First-principles data

Cl4MnTl2 in P2_1/m by r²SCAN+U+rVV10 -> valence-band separation Ev1 − Ev2 within the VBM spin channel 0.02 eV
Ag2NiMnO4 in P2/m by r²SCAN+U -> valence-band separation Ev1 − Ev2 within the VBM spin channel 0.99 eV
Br8Mg3Mn in R-3m by r²SCAN+U+rVV10 -> valence-band separation Ev1 − Ev2 within the VBM spin channel 0.23 eV
NaNi(SO4)F in C2/c by r²SCAN+U -> valence-band separation Ev1 − Ev2 within the VBM spin channel 0.00 eV
Rb3NaOs2O8 in P-3m1 by r²SCAN -> valence-band separation Ev1 − Ev2 within the VBM spin channel 0.00 eV
Br8CsPuSn2 in P-1 by r²SCAN+rVV10 -> valence-band separation Ev1 − Ev2 within the VBM spin channel 0.11 eV, energy distance to the opposite-spin VBM 0.82 eV
Tl2BaPuBr8 in P2/m by r²SCAN+rVV10 -> valence-band separation Ev1 − Ev2 within the VBM spin channel 0.00 eV
AgBr2Cl2Tl2 in Pmm2 by r²SCAN+rVV10 -> valence-band separation Ev1 − Ev2 within the VBM spin channel 0.26 eV
CoCs2S4Ti in Fddd by r²SCAN+rVV10 -> valence-band separation Ev1 − Ev2 within the VBM spin channel 0.00 eV
CsDyMnS3 in Cmcm by r²SCAN+rVV10 -> valence-band separation Ev1 − Ev2 within the VBM spin channel 0.00 eV
O6RhSr2Zn in R-3 by r²SCAN -> valence-band separation Ev1 − Ev2 within the VBM spin channel 0.09 eV
Cr3O4 in I41/amd by r²SCAN+U -> valence-band separation Ev1 − Ev2 within the VBM spin channel 0.05 eV
OsOF3 in P212121 by r²SCAN -> valence-band separation Ev1 − Ev2 within the VBM spin channel 0.00 eV
CoCuF6Pb in C2/c by r²SCAN+U -> valence-band separation Ev1 − Ev2 within the VBM spin channel 0.00 eV
Mn4O12P3Rb in Pnnm by r²SCAN+U -> valence-band separation Ev1 − Ev2 within the VBM spin channel 0.00 eV
SrFe2O4 in P21/m by r²SCAN+U -> valence-band separation Ev1 − Ev2 within the VBM spin channel 0.04 eV
K2MnP2S7 in P-1 by r²SCAN+rVV10 -> valence-band separation Ev1 − Ev2 within the VBM spin channel 0.21 eV
CsF6MoSr in Imma by r²SCAN+U -> valence-band separation Ev1 − Ev2 within the VBM spin channel 0.00 eV, energy distance to the opposite-spin VBM 2.57 eV
AgCeEuTe3 in Cmcm by r²SCAN+rVV10 -> valence-band separation Ev1 − Ev2 within the VBM spin channel 0.00 eV, energy distance to the opposite-spin VBM 0.79 eV
CsMgPdF6 in Imma by r²SCAN -> valence-band separation Ev1 − Ev2 within the VBM spin channel 0.00 eV
F4GeMn in C2/c by r²SCAN+U -> valence-band separation Ev1 − Ev2 within the VBM spin channel 0.19 eV
Br4MnTl2 in P2_1/m by r²SCAN+U+rVV10 -> valence-band separation Ev1 − Ev2 within the VBM spin channel 0.00 eV
BaIrNiO6 in P312 by r²SCAN+U -> valence-band separation Ev1 − Ev2 within the VBM spin channel 0.00 eV
Cl10H30N10ReRu2 in C2/m by r²SCAN+rVV10 -> valence-band separation Ev1 − Ev2 within the VBM spin channel 0.00 eV